DFT results

Within DFT (r2SCAN), tetragonal Ta2AlO6 (P4_2/mnm) is found to have an electron effective mass of 3.40 electron masses.
monoclinic Ca3P2F (C2/c) was studied in DFT (r2SCAN), where its electron effective mass equals 1.30 electron masses.
Within DFT (r2SCAN), Ba2LaAuO6 (Fm-3m) is found to have an electron effective mass of 0.46 electron masses.
Within DFT (r2SCAN), TbAl3(BO3)4 (R32) is found to have an electron effective mass of 3.00 electron masses.
monoclinic C7H7ClCuN (P2_1/c) was studied in r2SCAN+rVV10, where its electron effective mass equals 9.80 electron masses.
Within r2SCAN+rVV10, monoclinic C14H11O4Rb (C2/c) is found to have an electron effective mass of 4.00 electron masses.
Within r2SCAN+U+rVV10, tetragonal MnPbCl4 (I4_1/amd) is found to have an electron effective mass of 1.10 electron masses.
triclinic C13H11Cl2NO4 (P-1) was studied in r2SCAN+rVV10, where its electron effective mass equals 28.00 electron masses.
hexagonal BaCsSb (P6_3/mmc) was studied in r2SCAN+rVV10, where its electron effective mass equals 0.31 electron masses.
Within r2SCAN+rVV10, Na3CaEu2BiSb2 (Amm2) is found to have an electron effective mass of 0.26 electron masses.
Within DFT (r2SCAN), orthorhombic Zr2YF11 (Ibam) is found to have an electron effective mass of 3.00 electron masses.
monoclinic RePr3O8 (P2_1/c) was studied in DFT (r2SCAN), where its electron effective mass equals 3.10 electron masses.
Within DFT (r2SCAN), tetragonal strontium diazenide (P4_2/mnm) is found to have an electron effective mass of 1.10 electron masses.
NaLiGa2Si4O12 (C2) was studied in DFT (r2SCAN), where its electron effective mass equals 0.45 electron masses.
Within DFT (r2SCAN), AcScWO6 (P-31c) is found to have an electron effective mass of 2.80 electron masses.
monoclinic Sn4SiSe6 (Cc) was studied in r2SCAN+rVV10, where its electron effective mass equals 1.40 electron masses.